Formula & Case & Theory & Remark & Result \\
\hline
single Nb atom on Se-deficient freestanding monolayer 1T-HfSe$_{2}$, with a closest pair of Se atoms removed from the top and bottom surfaces & transition-state structure for through-plane migration across the sheet & r2SCAN+rVV10 & - & out-of-plane distance from the centre plane of the sheet 1.00 Å; Bader effective charge of Nb, positive for electron loss 0.27 e; shortest niobium–selenium distance 2.66 Å; shortest niobium–hafnium distance 2.72 Å; sheet distortion energy (E$_{dist}$) 1.39 eV \\
one P atom on free-standing single-layer 1H-WSe$_{2}$ with an opposite-face Se divacancy of minimal separation & saddle-point configuration for penetration & r2SCAN+rVV10 & bonds of the sheet break open & out-of-plane distance from the sheet's midplane 0.00 Å; Bader net charge Q_P -0.71 e; μ_P (PAW sphere) 0.04 Bohr magnetons; nearest-neighbor distance from guest P to sheet W 2.26 Å; greatest distance by which a membrane atom is displaced 0.71 Å; E$_{def}$(sheet) 4.10 eV \\
one C atom on free-standing graphene with a four-atom hole (one C and its three neighbours) & atom at the site where it lands & r2SCAN+rVV10 & bonds of the sheet break open & out-of-plane distance from the sheet's midplane 0.01 Å; Bader net charge Q_C -0.33 e; μ_C (PAW sphere) 0.52 Bohr magnetons; shortest distance from the guest C to the sheet's C 1.36 Å; greatest distance by which a membrane atom is displaced 0.36 Å; total spin magnetic moment 1 Bohr magnetons \\
one H atom on free-standing pristine monolayer 1H-MoS2 & where it lands & r2SCAN+rVV10 & - & out-of-plane distance from the sheet's midplane 2.67 Å; Bader net charge Q_H 0.00 e; μ_H (PAW sphere) 0.06 Bohr magnetons; nearest-neighbor distance from guest H to sheet S 1.39 Å; greatest distance by which a membrane atom is displaced 0.21 Å; total spin magnetic moment 1 Bohr magnetons \\